First-principles data

a Ge vacancy near the interface of pseudomorphic Si0.75Ge0.25 on Si(001), 3.4 Å into the Si0.75Ge0.25 from interface 1, at a site bonded to 2 Ge + 2 Si
functional: TASK
remark: one site in one model; one charge is only metastable; includes a wider rearrangement of the stack; the same calculation in HSE06 missed its lab check
transition level above valence band of Si0.75Ge0.25 (+2/0): -0.35 eV
transition level above valence band of Si0.75Ge0.25 (+1/0): -0.41 eV

silicon dangling bond back-bonded to one silicon and two germanium atoms near the interface of HfO₂/SiO₂ on Si₀.₇₅Ge₀.₂₅(001) biaxially strained to match silicon, Si₀.₇₅Ge₀.₂₅ side of interface 4, the lower (001) face of Si₀.₇₅Ge₀.₂₅ against SiO₂, 0.6 Å in
functional: HSE06
remark: one site in one model; this method failed its lab check on Si and SiC
transition level above valence band of Si0.75Ge0.25 (0/-1): 0.49 eV
transition level below conduction band of Si0.75Ge0.25 (0/-1): 0.42 eV
transition level above valence band of amorphous HfO2 (0/-1): 3.99 eV
transition level below conduction band of amorphous HfO2 (0/-1): 1.56 eV
transition level above valence band of amorphous SiO2 (0/-1): 4.56 eV
transition level below conduction band of amorphous SiO2 (0/-1): 2.91 eV

H_i near the SiO₂/Si₀.₇₅Ge₀.₂₅(001) interface, Si₀.₇₅Ge₀.₂₅ strained to Si, 2.0 Å from interface 2 in a-SiO₂, bonded to 1 O for q = +1 and to 1 H for q = -1
functional: TASK
remark: one site in one model; the defect moves or rebonds away from this site; its depth differs with its charge; the same calculation in HSE06 missed its lab check
transition level above valence band of Si0.75Ge0.25 (+1/-1): 0.20 eV